Relaxed structures from a DFT study of H2O adsorbed on Ir(111) precovered with 1.9 (MeCp) per nm²

They can include metastable forms and reference structures, such as a clean host or a free molecule. Learned potentials proposed many of the starting structures, and made any amorphous part.

A slab (C18H23Ir150O), relaxed in rev-vdW-DF2 with the first 100 atoms held:
192
Lattice="13.643 0 0 -6.8215 11.8152 0 0 0 27.5" pbc="T T F"
Ir 1.364 0.788 6
Ir 4.093 0.788 6
Ir 6.821 0.788 6
Ir 9.55 0.788 6
Ir 12.279 0.788 6
Ir 0 3.151 6
Ir 2.729 3.151 6
Ir 5.457 3.151 6
Ir 8.186 3.151 6
Ir 10.914 3.151 6
Ir -1.364 5.514 6
Ir 1.364 5.514 6
Ir 4.093 5.514 6
Ir 6.822 5.514 6
Ir 9.55 5.514 6
Ir -2.729 7.877 6
Ir 0 7.877 6
Ir 2.729 7.877 6
Ir 5.457 7.877 6
Ir 8.186 7.877 6
Ir -4.093 10.24 6
Ir -1.364 10.24 6
Ir 1.364 10.24 6
Ir 4.093 10.24 6
Ir 6.822 10.24 6
Ir 0 0 8.228
Ir 2.729 0 8.228
Ir 5.457 0 8.228
Ir 8.186 0 8.228
Ir 10.914 0 8.228
Ir -1.364 2.363 8.228
Ir 1.364 2.363 8.228
Ir 4.093 2.363 8.228
Ir 6.822 2.363 8.228
Ir 9.55 2.363 8.228
Ir -2.729 4.726 8.228
Ir 0 4.726 8.228
Ir 2.729 4.726 8.228
Ir 5.457 4.726 8.228
Ir 8.186 4.726 8.228
Ir -4.093 7.089 8.228
Ir -1.364 7.089 8.228
Ir 1.364 7.089 8.228
Ir 4.093 7.089 8.228
Ir 6.821 7.089 8.228
Ir -5.457 9.452 8.228
Ir -2.729 9.452 8.228
Ir 0 9.452 8.228
Ir 2.729 9.452 8.228
Ir 5.457 9.452 8.228
Ir 0 1.575 10.456
Ir 2.729 1.575 10.456
Ir 5.457 1.575 10.456
Ir 8.186 1.575 10.456
Ir 10.914 1.575 10.456
Ir -1.364 3.938 10.456
Ir 1.364 3.938 10.456
Ir 4.093 3.938 10.456
Ir 6.822 3.938 10.456
Ir 9.55 3.938 10.456
Ir -2.729 6.301 10.456
Ir 0 6.301 10.456
Ir 2.729 6.301 10.456
Ir 5.457 6.301 10.456
Ir 8.186 6.301 10.456
Ir -4.093 8.665 10.456
Ir -1.364 8.665 10.456
Ir 1.364 8.665 10.456
Ir 4.093 8.665 10.456
Ir 6.821 8.665 10.456
Ir -5.457 11.027 10.456
Ir -2.729 11.027 10.456
Ir 0 11.027 10.456
Ir 2.729 11.027 10.456
Ir 5.457 11.027 10.456
Ir 1.364 0.788 12.684
Ir 4.093 0.788 12.684
Ir 6.821 0.788 12.684
Ir 9.55 0.788 12.684
Ir 12.279 0.788 12.684
Ir 0 3.151 12.684
Ir 2.729 3.151 12.684
Ir 5.457 3.151 12.684
Ir 8.186 3.151 12.684
Ir 10.914 3.151 12.684
Ir -1.364 5.514 12.684
Ir 1.364 5.514 12.684
Ir 4.093 5.514 12.684
Ir 6.822 5.514 12.684
Ir 9.55 5.514 12.684
Ir -2.729 7.877 12.684
Ir 0 7.877 12.684
Ir 2.729 7.877 12.684
Ir 5.457 7.877 12.684
Ir 8.186 7.877 12.684
Ir -4.093 10.24 12.684
Ir -1.364 10.24 12.684
Ir 1.364 10.24 12.684
Ir 4.093 10.24 12.684
Ir 6.822 10.24 12.684
Ir -0.002 0.008 14.905
Ir 10.913 0.012 14.907
Ir -1.368 2.367 14.911
Ir 1.353 2.36 14.901
Ir 4.091 2.363 14.902
Ir 6.818 2.363 14.902
Ir 9.568 2.358 14.9
Ir -2.714 4.721 14.913
Ir -0.013 4.723 14.914
Ir 2.72 4.742 14.909
Ir 5.451 4.738 14.9
Ir 8.189 4.729 14.888
Ir -4.097 7.108 14.915
Ir -1.365 7.094 14.902
Ir 1.378 7.082 14.909
Ir 4.088 7.092 14.914
Ir 6.813 7.092 14.898
Ir -5.448 9.445 14.908
Ir -0.008 9.446 14.901
Ir 2.744 9.444 14.908
Ir -2.734 9.452 14.908
Ir 5.442 9.452 14.914
Ir -4.083 11.806 14.903
Ir -1.38 11.814 14.917
Ir 1.366 11.813 14.893
Ir 9.51 3.953 17.043
Ir 1.339 8.684 17.046
Ir -5.481 11.043 17.044
Ir 2.725 1.589 17.063
Ir 5.457 1.587 17.098
Ir 8.174 1.57 17.071
Ir 1.38 3.939 17.06
Ir 4.089 3.911 17.058
Ir 6.831 3.945 17.075
Ir -2.731 6.29 17.054
Ir -0.012 6.31 17.067
Ir 8.173 6.282 17.07
Ir 6.828 8.673 17.051
Ir 0.035 11.042 17.053
Ir 2.704 11.042 17.069
Ir 5.459 11.018 17.056
Ir 0.024 1.562 17.165
Ir 5.482 6.287 17.154
Ir -1.343 8.648 17.151
Ir -2.727 11.046 17.25
Ir 10.89 1.56 17.269
Ir -1.362 3.968 17.274
Ir 2.713 6.283 17.276
Ir -4.119 8.645 17.275
Ir 4.097 8.692 17.274
C -0.486 1.855 19.217
C 5.005 6.586 19.214
C -1.841 8.927 19.208
C -2.03 10.416 19.245
C 11.763 1.292 19.26
C 10.796 2.356 19.306
C -0.698 3.344 19.263
C -2.104 3.647 19.308
C 3.614 6.015 19.262
C 2.639 7.07 19.311
C 4.781 8.073 19.258
C -3.243 8.382 19.259
C 3.373 8.367 19.308
C -4.193 9.462 19.308
C -3.428 10.741 19.3
H 6.365 2.238 19.507
H 4.848 2.522 19.484
O 5.495 1.793 19.605
H -1.251 11.072 19.639
H 11.582 0.297 19.673
H 9.801 2.267 19.744
H 0.074 3.997 19.679
H 3.44 5.018 19.674
H -3.436 7.392 19.68
H 5.549 8.733 19.671
H -3.823 11.653 19.745
H -2.528 4.548 19.751
H 1.653 6.971 19.764
H 2.946 9.268 19.752
H -5.184 9.389 19.757
H 0.589 0.195 20.094
H 1.495 1.73 20.084
H 6.13 4.947 20.084
H 6.997 6.492 20.061
H -0.748 7.265 20.065
H 0.134 8.816 20.082
C 0.497 1.284 20.22
C 6.007 6.033 20.209
C -0.857 8.352 20.207
H 5.675 6.235 21.245
H -1.202 8.539 21.241
H 0.159 1.49 21.254

A slab (C18H23Ir150O), relaxed in rev-vdW-DF2 with the first 100 atoms held:
192
Lattice="13.643 0 0 -6.8215 11.8152 0 0 0 27.5" pbc="T T F"
Ir 1.364 0.788 6
Ir 4.093 0.788 6
Ir 6.821 0.788 6
Ir 9.55 0.788 6
Ir 12.279 0.788 6
Ir 0 3.151 6
Ir 2.729 3.151 6
Ir 5.457 3.151 6
Ir 8.186 3.151 6
Ir 10.914 3.151 6
Ir -1.364 5.514 6
Ir 1.364 5.514 6
Ir 4.093 5.514 6
Ir 6.822 5.514 6
Ir 9.55 5.514 6
Ir -2.729 7.877 6
Ir 0 7.877 6
Ir 2.729 7.877 6
Ir 5.457 7.877 6
Ir 8.186 7.877 6
Ir -4.093 10.24 6
Ir -1.364 10.24 6
Ir 1.364 10.24 6
Ir 4.093 10.24 6
Ir 6.822 10.24 6
Ir 0 0 8.228
Ir 2.729 0 8.228
Ir 5.457 0 8.228
Ir 8.186 0 8.228
Ir 10.914 0 8.228
Ir -1.364 2.363 8.228
Ir 1.364 2.363 8.228
Ir 4.093 2.363 8.228
Ir 6.822 2.363 8.228
Ir 9.55 2.363 8.228
Ir -2.729 4.726 8.228
Ir 0 4.726 8.228
Ir 2.729 4.726 8.228
Ir 5.457 4.726 8.228
Ir 8.186 4.726 8.228
Ir -4.093 7.089 8.228
Ir -1.364 7.089 8.228
Ir 1.364 7.089 8.228
Ir 4.093 7.089 8.228
Ir 6.821 7.089 8.228
Ir -5.457 9.452 8.228
Ir -2.729 9.452 8.228
Ir 0 9.452 8.228
Ir 2.729 9.452 8.228
Ir 5.457 9.452 8.228
Ir 0 1.575 10.456
Ir 2.729 1.575 10.456
Ir 5.457 1.575 10.456
Ir 8.186 1.575 10.456
Ir 10.914 1.575 10.456
Ir -1.364 3.938 10.456
Ir 1.364 3.938 10.456
Ir 4.093 3.938 10.456
Ir 6.822 3.938 10.456
Ir 9.55 3.938 10.456
Ir -2.729 6.301 10.456
Ir 0 6.301 10.456
Ir 2.729 6.301 10.456
Ir 5.457 6.301 10.456
Ir 8.186 6.301 10.456
Ir -4.093 8.665 10.456
Ir -1.364 8.665 10.456
Ir 1.364 8.665 10.456
Ir 4.093 8.665 10.456
Ir 6.821 8.665 10.456
Ir -5.457 11.027 10.456
Ir -2.729 11.027 10.456
Ir 0 11.027 10.456
Ir 2.729 11.027 10.456
Ir 5.457 11.027 10.456
Ir 1.364 0.788 12.684
Ir 4.093 0.788 12.684
Ir 6.821 0.788 12.684
Ir 9.55 0.788 12.684
Ir 12.279 0.788 12.684
Ir 0 3.151 12.684
Ir 2.729 3.151 12.684
Ir 5.457 3.151 12.684
Ir 8.186 3.151 12.684
Ir 10.914 3.151 12.684
Ir -1.364 5.514 12.684
Ir 1.364 5.514 12.684
Ir 4.093 5.514 12.684
Ir 6.822 5.514 12.684
Ir 9.55 5.514 12.684
Ir -2.729 7.877 12.684
Ir 0 7.877 12.684
Ir 2.729 7.877 12.684
Ir 5.457 7.877 12.684
Ir 8.186 7.877 12.684
Ir -4.093 10.24 12.684
Ir -1.364 10.24 12.684
Ir 1.364 10.24 12.684
Ir 4.093 10.24 12.684
Ir 6.822 10.24 12.684
Ir -0.001 0.008 14.906
Ir 10.914 0.012 14.906
Ir -1.367 2.367 14.912
Ir 1.354 2.358 14.905
Ir 4.089 2.363 14.892
Ir 6.821 2.363 14.891
Ir 9.567 2.356 14.904
Ir -2.715 4.721 14.912
Ir -0.012 4.723 14.913
Ir 2.721 4.741 14.915
Ir 5.451 4.739 14.899
Ir 8.187 4.728 14.893
Ir -4.097 7.107 14.914
Ir -1.365 7.095 14.903
Ir 1.378 7.083 14.91
Ir 4.088 7.093 14.914
Ir 6.814 7.092 14.897
Ir -5.448 9.445 14.909
Ir -0.009 9.447 14.905
Ir 2.743 9.443 14.908
Ir -2.734 9.453 14.912
Ir 5.442 9.452 14.914
Ir -4.083 11.805 14.904
Ir -1.382 11.809 14.907
Ir 1.366 11.812 14.895
Ir 9.509 3.953 17.044
Ir 1.34 8.682 17.049
Ir -5.479 11.042 17.044
Ir 2.736 1.589 17.066
Ir 5.459 1.6 17.081
Ir 8.163 1.573 17.072
Ir 1.38 3.938 17.061
Ir 4.093 3.902 17.056
Ir 6.825 3.932 17.074
Ir -2.732 6.289 17.053
Ir -0.011 6.309 17.067
Ir 5.482 6.286 17.149
Ir 8.173 6.283 17.07
Ir 6.828 8.673 17.051
Ir 0.025 11.049 17.055
Ir 2.707 11.039 17.069
Ir 5.458 11.017 17.057
Ir 0.023 1.56 17.166
Ir -1.343 8.649 17.155
Ir 10.888 1.561 17.267
Ir -1.361 3.967 17.271
Ir 2.715 6.281 17.27
Ir -4.118 8.647 17.272
Ir 4.096 8.689 17.276
Ir -2.716 11.056 17.264
C -0.492 1.851 19.219
C 5.01 6.569 19.212
C -1.846 8.915 19.214
C 11.754 1.294 19.263
C 10.794 2.364 19.303
C -0.696 3.341 19.262
C -2.1 3.651 19.306
C 3.621 5.997 19.258
C 2.647 7.053 19.316
C 4.786 8.056 19.264
C -3.25 8.375 19.257
C 3.379 8.352 19.322
C -4.196 9.459 19.307
C -2.029 10.405 19.261
C -3.427 10.735 19.309
H 1.456 11.254 19.408
H 11.562 0.302 19.679
H 9.796 2.285 19.736
H 0.079 3.991 19.677
H 3.452 4.995 19.658
H -3.449 7.385 19.675
H 5.555 8.715 19.674
H -1.24 11.041 19.668
H -2.52 4.555 19.75
H 1.66 6.954 19.767
H 2.956 9.248 19.779
H -5.189 9.387 19.753
H -3.824 11.646 19.756
H 7.006 6.454 20.048
H -0.754 7.241 20.048
H 0.58 0.187 20.093
H 1.489 1.722 20.086
H 6.126 4.912 20.053
H 0.117 8.805 20.124
C 0.491 1.277 20.221
C 6.014 5.997 20.193
C -0.868 8.325 20.212
O 1.504 11.134 20.387
H 8.28 0.227 20.732
H 5.687 6.189 21.232
H -1.232 8.487 21.244
H 0.153 1.48 21.255

A slab (C18H23Ir150O), relaxed in rev-vdW-DF2 with the first 100 atoms held:
192
Lattice="13.643 0 0 -6.8215 11.8152 0 0 0 27.5" pbc="T T F"
Ir 1.364 0.788 6
Ir 4.093 0.788 6
Ir 6.821 0.788 6
Ir 9.55 0.788 6
Ir 12.279 0.788 6
Ir 0 3.151 6
Ir 2.729 3.151 6
Ir 5.457 3.151 6
Ir 8.186 3.151 6
Ir 10.914 3.151 6
Ir -1.364 5.514 6
Ir 1.364 5.514 6
Ir 4.093 5.514 6
Ir 6.822 5.514 6
Ir 9.55 5.514 6
Ir -2.729 7.877 6
Ir 0 7.877 6
Ir 2.729 7.877 6
Ir 5.457 7.877 6
Ir 8.186 7.877 6
Ir -4.093 10.24 6
Ir -1.364 10.24 6
Ir 1.364 10.24 6
Ir 4.093 10.24 6
Ir 6.822 10.24 6
Ir 0 0 8.228
Ir 2.729 0 8.228
Ir 5.457 0 8.228
Ir 8.186 0 8.228
Ir 10.914 0 8.228
Ir -1.364 2.363 8.228
Ir 1.364 2.363 8.228
Ir 4.093 2.363 8.228
Ir 6.822 2.363 8.228
Ir 9.55 2.363 8.228
Ir -2.729 4.726 8.228
Ir 0 4.726 8.228
Ir 2.729 4.726 8.228
Ir 5.457 4.726 8.228
Ir 8.186 4.726 8.228
Ir -4.093 7.089 8.228
Ir -1.364 7.089 8.228
Ir 1.364 7.089 8.228
Ir 4.093 7.089 8.228
Ir 6.821 7.089 8.228
Ir -5.457 9.452 8.228
Ir -2.729 9.452 8.228
Ir 0 9.452 8.228
Ir 2.729 9.452 8.228
Ir 5.457 9.452 8.228
Ir 0 1.575 10.456
Ir 2.729 1.575 10.456
Ir 5.457 1.575 10.456
Ir 8.186 1.575 10.456
Ir 10.914 1.575 10.456
Ir -1.364 3.938 10.456
Ir 1.364 3.938 10.456
Ir 4.093 3.938 10.456
Ir 6.822 3.938 10.456
Ir 9.55 3.938 10.456
Ir -2.729 6.301 10.456
Ir 0 6.301 10.456
Ir 2.729 6.301 10.456
Ir 5.457 6.301 10.456
Ir 8.186 6.301 10.456
Ir -4.093 8.665 10.456
Ir -1.364 8.665 10.456
Ir 1.364 8.665 10.456
Ir 4.093 8.665 10.456
Ir 6.821 8.665 10.456
Ir -5.457 11.027 10.456
Ir -2.729 11.027 10.456
Ir 0 11.027 10.456
Ir 2.729 11.027 10.456
Ir 5.457 11.027 10.456
Ir 1.364 0.788 12.684
Ir 4.093 0.788 12.684
Ir 6.821 0.788 12.684
Ir 9.55 0.788 12.684
Ir 12.279 0.788 12.684
Ir 0 3.151 12.684
Ir 2.729 3.151 12.684
Ir 5.457 3.151 12.684
Ir 8.186 3.151 12.684
Ir 10.914 3.151 12.684
Ir -1.364 5.514 12.684
Ir 1.364 5.514 12.684
Ir 4.093 5.514 12.684
Ir 6.822 5.514 12.684
Ir 9.55 5.514 12.684
Ir -2.729 7.877 12.684
Ir 0 7.877 12.684
Ir 2.729 7.877 12.684
Ir 5.457 7.877 12.684
Ir 8.186 7.877 12.684
Ir -4.093 10.24 12.684
Ir -1.364 10.24 12.684
Ir 1.364 10.24 12.684
Ir 4.093 10.24 12.684
Ir 6.822 10.24 12.684
Ir -0.002 0.008 14.906
Ir 10.913 0.011 14.908
Ir -1.368 2.367 14.913
Ir 1.353 2.358 14.906
Ir 4.088 2.364 14.89
Ir 6.82 2.363 14.891
Ir 9.568 2.356 14.902
Ir -2.715 4.721 14.911
Ir -0.013 4.722 14.914
Ir 2.721 4.741 14.915
Ir 5.451 4.739 14.898
Ir 8.188 4.728 14.894
Ir -4.097 7.107 14.914
Ir -1.365 7.095 14.903
Ir 1.379 7.083 14.911
Ir 4.088 7.093 14.914
Ir 6.814 7.093 14.897
Ir -5.448 9.445 14.909
Ir -0.009 9.447 14.904
Ir 2.743 9.443 14.908
Ir -2.734 9.454 14.912
Ir 5.442 9.452 14.915
Ir -4.083 11.805 14.903
Ir -1.382 11.809 14.909
Ir 1.366 11.812 14.893
Ir 9.51 3.953 17.044
Ir 1.34 8.683 17.049
Ir -5.478 11.043 17.044
Ir 2.737 1.589 17.065
Ir 5.458 1.601 17.08
Ir 8.167 1.576 17.065
Ir 1.379 3.938 17.061
Ir 4.093 3.902 17.056
Ir 6.825 3.933 17.075
Ir -2.731 6.29 17.053
Ir -0.011 6.309 17.068
Ir 5.483 6.286 17.148
Ir 8.174 6.283 17.071
Ir 6.829 8.673 17.052
Ir 0.026 11.046 17.054
Ir 2.705 11.039 17.072
Ir 5.459 11.017 17.058
Ir 0.023 1.562 17.166
Ir -1.342 8.651 17.155
Ir 10.889 1.558 17.265
Ir -1.363 3.967 17.272
Ir 2.714 6.281 17.271
Ir -4.117 8.647 17.274
Ir 4.096 8.688 17.277
Ir -2.716 11.058 17.265
C -0.489 1.858 19.219
C 5.014 6.569 19.211
C -1.842 8.927 19.213
C 11.761 1.293 19.263
C 10.79 2.351 19.311
C -0.705 3.346 19.264
C 11.531 3.643 19.309
C 3.626 5.995 19.258
C 2.649 7.048 19.314
C 4.789 8.055 19.262
C 3.381 8.347 19.315
C -3.242 8.378 19.26
C -4.195 9.455 19.309
C -2.033 10.417 19.262
C -3.433 10.736 19.309
H 7.986 0.253 19.506
H 11.581 0.297 19.676
H 0.064 4.001 19.682
H 3.458 4.992 19.659
H -3.434 7.387 19.677
H 5.556 8.715 19.675
H -1.253 11.061 19.677
H 9.798 2.247 19.755
H -2.538 4.545 19.751
H 1.663 6.948 19.768
H 2.955 9.244 19.767
H -5.187 9.378 19.756
H -3.836 11.645 19.755
H 7.109 1.419 19.926
H 7.011 6.456 20.046
H 0.591 0.2 20.096
H 1.494 1.739 20.084
H 6.132 4.914 20.055
H -0.745 7.263 20.062
H 0.133 8.818 20.092
C 0.497 1.29 20.221
C 6.02 6 20.193
C -0.856 8.349 20.209
O 7.67 0.719 20.313
H 5.693 6.192 21.232
H -1.202 8.531 21.244
H 0.159 1.495 21.254

A slab (C18H23Ir150O), relaxed in rev-vdW-DF2 with the first 100 atoms held:
192
Lattice="13.643 0 0 -6.8215 11.8152 0 0 0 27.5" pbc="T T F"
Ir 1.364 0.788 6
Ir 4.093 0.788 6
Ir 6.821 0.788 6
Ir 9.55 0.788 6
Ir 12.279 0.788 6
Ir 0 3.151 6
Ir 2.729 3.151 6
Ir 5.457 3.151 6
Ir 8.186 3.151 6
Ir 10.914 3.151 6
Ir -1.364 5.514 6
Ir 1.364 5.514 6
Ir 4.093 5.514 6
Ir 6.822 5.514 6
Ir 9.55 5.514 6
Ir -2.729 7.877 6
Ir 0 7.877 6
Ir 2.729 7.877 6
Ir 5.457 7.877 6
Ir 8.186 7.877 6
Ir -4.093 10.24 6
Ir -1.364 10.24 6
Ir 1.364 10.24 6
Ir 4.093 10.24 6
Ir 6.822 10.24 6
Ir 0 0 8.228
Ir 2.729 0 8.228
Ir 5.457 0 8.228
Ir 8.186 0 8.228
Ir 10.914 0 8.228
Ir -1.364 2.363 8.228
Ir 1.364 2.363 8.228
Ir 4.093 2.363 8.228
Ir 6.822 2.363 8.228
Ir 9.55 2.363 8.228
Ir -2.729 4.726 8.228
Ir 0 4.726 8.228
Ir 2.729 4.726 8.228
Ir 5.457 4.726 8.228
Ir 8.186 4.726 8.228
Ir -4.093 7.089 8.228
Ir -1.364 7.089 8.228
Ir 1.364 7.089 8.228
Ir 4.093 7.089 8.228
Ir 6.821 7.089 8.228
Ir -5.457 9.452 8.228
Ir -2.729 9.452 8.228
Ir 0 9.452 8.228
Ir 2.729 9.452 8.228
Ir 5.457 9.452 8.228
Ir 0 1.575 10.456
Ir 2.729 1.575 10.456
Ir 5.457 1.575 10.456
Ir 8.186 1.575 10.456
Ir 10.914 1.575 10.456
Ir -1.364 3.938 10.456
Ir 1.364 3.938 10.456
Ir 4.093 3.938 10.456
Ir 6.822 3.938 10.456
Ir 9.55 3.938 10.456
Ir -2.729 6.301 10.456
Ir 0 6.301 10.456
Ir 2.729 6.301 10.456
Ir 5.457 6.301 10.456
Ir 8.186 6.301 10.456
Ir -4.093 8.665 10.456
Ir -1.364 8.665 10.456
Ir 1.364 8.665 10.456
Ir 4.093 8.665 10.456
Ir 6.821 8.665 10.456
Ir -5.457 11.027 10.456
Ir -2.729 11.027 10.456
Ir 0 11.027 10.456
Ir 2.729 11.027 10.456
Ir 5.457 11.027 10.456
Ir 1.364 0.788 12.684
Ir 4.093 0.788 12.684
Ir 6.821 0.788 12.684
Ir 9.55 0.788 12.684
Ir 12.279 0.788 12.684
Ir 0 3.151 12.684
Ir 2.729 3.151 12.684
Ir 5.457 3.151 12.684
Ir 8.186 3.151 12.684
Ir 10.914 3.151 12.684
Ir -1.364 5.514 12.684
Ir 1.364 5.514 12.684
Ir 4.093 5.514 12.684
Ir 6.822 5.514 12.684
Ir 9.55 5.514 12.684
Ir -2.729 7.877 12.684
Ir 0 7.877 12.684
Ir 2.729 7.877 12.684
Ir 5.457 7.877 12.684
Ir 8.186 7.877 12.684
Ir -4.093 10.24 12.684
Ir -1.364 10.24 12.684
Ir 1.364 10.24 12.684
Ir 4.093 10.24 12.684
Ir 6.822 10.24 12.684
Ir -0.003 0.011 14.915
Ir 2.728 0.01 14.905
Ir 5.465 0.002 14.899
Ir 8.19 0.003 14.917
Ir -1.354 2.352 14.915
Ir 1.361 2.364 14.912
Ir 4.086 2.359 14.903
Ir 6.835 2.364 14.915
Ir 9.537 2.354 14.906
Ir 0.017 4.715 14.903
Ir 2.72 4.718 14.907
Ir 5.449 4.739 14.914
Ir 8.18 4.732 14.896
Ir 10.914 4.723 14.893
Ir -1.364 7.091 14.893
Ir 1.367 7.087 14.89
Ir 4.107 7.081 14.909
Ir 6.816 7.093 14.914
Ir 9.535 7.09 14.895
Ir 5.468 9.445 14.906
Ir -2.732 9.455 14.89
Ir 0.004 9.463 14.899
Ir 2.736 9.475 14.922
Ir 8.169 9.45 14.918
Ir 4.083 11.81 14.906
Ir 5.435 1.583 17.05
Ir 10.925 1.584 17.046
Ir -1.399 3.962 17.045
Ir 4.074 8.671 17.049
Ir 4.101 3.943 17.057
Ir 6.817 3.927 17.054
Ir 9.56 3.962 17.064
Ir -2.724 6.301 17.071
Ir -0.003 6.321 17.069
Ir 2.707 6.311 17.067
Ir 1.355 8.629 17.05
Ir -4.056 8.682 17.055
Ir -1.376 8.66 17.082
Ir -5.452 11.013 17.061
Ir -2.725 11.017 17.07
Ir 5.453 11.026 17.065
Ir 2.754 1.56 17.161
Ir 8.217 6.287 17.154
Ir -0.023 11.008 17.156
Ir -0.019 1.559 17.272
Ir 8.174 1.608 17.261
Ir 1.366 3.968 17.267
Ir 5.439 6.286 17.274
Ir 6.835 8.685 17.275
Ir 2.735 10.999 17.309
C 2.255 1.843 19.217
C 7.725 6.557 19.217
C 0.491 11.338 19.202
C 9.646 0.042 19.324
C 7.49 1.007 19.261
C 0.857 1.288 19.263
C 8.893 1.326 19.302
C -0.102 2.359 19.313
C 2.049 3.331 19.265
C 0.648 3.646 19.318
C 6.328 6.002 19.258
C 5.365 7.07 19.311
C 7.521 8.046 19.263
C 6.118 8.358 19.314
C 1.879 10.768 19.335
H -1.507 6.158 19.452
H 0.675 0.293 19.676
H 6.711 1.66 19.656
H 9.305 2.239 19.733
H 2.826 3.983 19.671
H 6.145 5.006 19.668
H 1.482 8.668 19.713
H 8.301 8.695 19.67
H -1.094 2.28 19.758
H 0.235 4.552 19.767
H 4.374 6.982 19.759
H 5.706 9.262 19.767
H -0.284 10.901 19.847
H 3.815 11.788 19.779
H 3.366 0.179 20.055
H 4.237 1.729 20.08
H 8.826 4.893 20.059
H 9.703 6.436 20.114
H 3.148 9.178 20.07
C 2.097 9.497 20.105
C 3.248 1.263 20.206
C 8.71 5.977 20.212
H -0.844 7.278 20.238
O -1.165 6.365 20.352
H 2.907 1.441 21.243
H 8.351 6.146 21.246
H 1.812 9.664 21.161
